compound & space group & system & theory & remark & result \\
\hline
CuIn5Se8 & I-4m2 & - & r²SCAN & - & cell parameter a 7.966 Å; c-axis length 11.27 Å \\
Hf3SnS8 & P-3m1 & - & DFT-LDA & - & density of states within about 0.4 eV of the Fermi energy 0.169 states/eV per atom \\
KLiTa2O6 & R3 & neutral antisite Li on the Ta sublattice (site 2 of 2), supercell size: 30 atoms, reference: pure elements & PET-OMat-S (machine-learned potential) & - & energy of formation 11.18 eV \\
Co3ZnF8 & P2/m & - & GGA-PBEsol & - & maximum atom-resolved spin moment 2.650 μB \\
CaSO4 & F-43m & neutral O vacancy, 24-atom cell, from the pure elements & GGA-PBE & - & energy of formation 3.03 eV \\
Si2C (disilicon carbide) & Imm2 & (100) surface plane, 6.5 Å thick film & non-SCC DFTB (tight binding) & - & surface energy per unit area 1.61 J/m² \\
CaLaCu4Ge4(010) surface & C2/m & 6.3 Å thick film & PET-OMAD-S (machine-learned potential) & - & surface energy per unit area 1.19 J/m² \\
Tl2NiSnTe4(100) surface & I-42m & 4.2 Å thick film & GGA-PBEsol & - & density of states within about 0.2 eV of the Fermi energy 0.878 states/eV per atom; maximum atom-resolved spin moment 0.941 μB \\
CdP2SnS6 & R-3 & isolated sheet, layer count 2 & rev-vdW-DF2 & - & energy of cleavage 0.27 J/m² \\
AgLiTa2O6 & R3 & Pb-for-Li substitution, substitution level 1/4 & GGA-PBE & - & theoretical largest energy gap near the Fermi level 2.101 eV; theoretical HOMO-LUMO energy gap ΔEHL 0.000 eV \\
MgCo2(10-10) surface & P6_3/mmc & 12.3 Å thick film & r²SCAN & doubtful: it includes the strain energy of another functional's geometry & surface energy per unit area 1.57 J/m² \\
Cu & Fm-3m & Ni substituting for Cu, 1 in 27 & GGA-PBEsol & doubtful & substitution energy E_sub -0.07 eV \\